Crystal & Space group & Case & Functional & Result \\
\hline
tetragonal Ba$_{2}$Fe$_{2}$OSe$_{2}$F$_{2}$(1 0 0) & No. 139 & slab thickness = 8.2 Å & DFT-HSE06 & theoretical energy gap 0.00 eV \\
orthorhombic YWN$_{3}$ & No. 63 & neutral missing W atom (VW), 30-atom supercell & DFT-r2SCAN & M$_{tot}$ per cell 6 μB \\
tetragonal SrFe$_{2}$P$_{2}$ & No. 139 & - & DFT-HSE06 & mean density of states in a window of roughly ±0.2 eV centred on E$_{F}$ 0.281 states/eV per atom \\
tetragonal SrAu$_{2}$Ag$_{2}$ & No. 139 & Pd substituting for Ag (PdAg), sublattice concentration 1/10 & DFT-r2SCAN & lattice constant a 4.177 Å; unit-cell parameter c 12.88 Å; average of the 8 shortest interatomic distances from the doping site 2.848 Å; relative change in volume per atom -0.849 % \\